DFT results

When an O atom (of a hydroxyl; neighbours Zn at 1.97 Å (which has 5 O), In at 2.13 Å (6 O); H at 0.984 Å; 0.98 Å from the defect) at interstitial H (charge +1; as a hydroxyl; nearest metals Zn at 2.3 Å, In at 2.6 Å, Ga at 2.6 Å, Zn at 2.7 Å and In at 3.0 Å) in a-InGaZnO4 (cooling rate 270 K/ps) is calculated with r²SCAN (remark: not checked against measurements; a learned potential made the glass; without the cell's charged background, about 0.2 eV higher per unit of positive charge; with the core hole its sign may differ), the O 1s BE shift (initial state only) vs. mean O BE of the defect-free film is -0.16 eV and the O 1s binding energy shift without final-state effects, relative to the same atom in the absence of the defect is 0.29 eV.